Computed values

compound & symmetry & theory & remark & result \\
\hline
P4W & C2/m & DFT-r2SCAN & - & mass density 6.228 g/cm3; nearest-neighbor distance averaged over all atoms 2.244 Å; cell parameter a 10.04 Å; lattice constant b 3.336 Å; lattice parameter c 5.170 Å; conventional unit cell angle β 108.6 deg \\
AlRhRu4 & P-6m2 & DFT-r2SCAN & - & mass density 10.86 g/cm3; nearest-neighbor distance averaged over all atoms 2.620 Å; cell parameter a 2.735 Å; lattice parameter c 12.61 Å; mean distance d_avg of the 12 nearest atoms from the Al site 2.675 Å \\
La3Mg2Zn & Cmmm & DFT-r2SCAN & - & mass density 4.960 g/cm3; nearest-neighbor distance averaged over all atoms 3.301 Å; cell parameter a 5.510 Å; lattice constant b 16.62 Å; lattice parameter c 3.882 Å; mean distance d_avg of the 8 nearest atoms from the Zn site 3.294 Å \\
Be2MgTe5Zn2 & R3m & DFT-r2SCAN & - & mass density 4.960 g/cm3; nearest-neighbor distance averaged over all atoms 2.554 Å; cell parameter a 4.231 Å; lattice parameter c 52.55 Å; average distance from the Te site to its first coordination shell 2.588 Å \\
Ni7PdSi4 & I-42m & DFT-PBEsol & - & mass density 6.986 g/cm3; nearest-neighbor distance averaged over all atoms 2.282 Å; cell parameter a 5.196 Å; lattice parameter c 11.09 Å; average distance from the Ni site to its first coordination shell 2.497 Å \\
RuSrZn & P-6m2 & DFT-r2SCAN & - & mass density 6.156 g/cm3; nearest-neighbor distance averaged over all atoms 2.737 Å; cell parameter a 4.266 Å; lattice parameter c 4.348 Å; mean distance d_avg of the 3 nearest atoms from the Ru site 2.463 Å \\
GdMn3Ti2 & P4/mmm & DFT-PBEsol & not the ground state & mass density 7.806 g/cm3; nearest-neighbor distance averaged over all atoms 2.605 Å; cell parameter a 3.059 Å; lattice parameter c 9.496 Å; mean distance d_avg of the 14 nearest atoms from the Gd site 3.022 Å \\
Mg2PSb3Si2 & C2 & DFT-HSE06 & - & mass density 3.797 g/cm3; nearest-neighbor distance averaged over all atoms 2.459 Å; cell parameter a 12.77 Å; lattice constant b 6.270 Å; lattice parameter c 6.155 Å; conventional unit cell angle β 117.2 deg \\